First-principles data

- monoclinic ZnMg2CdO4 [Pm], shear strain of +2.25% between the [010] and [001] directions: GGA-PBEsol calculated minimum vertical band gap 1.407 eV